Within PBE, RuAl2 (#164) (at the lattice parameters of CoAl2) (remark: doubtful: differences from other cells or methods may come from unequal k-meshes, smearings or other settings) is found to have a lowest ω_opt(Γ) (< 0 if imaginary) of 186.2 cm⁻¹.
InGa2AlSb4 (#25) was studied in PET-OMat-S (machine-learned potential), where its lowest ω_opt(Γ) (< 0 if imaginary) equals 39.61 cm⁻¹.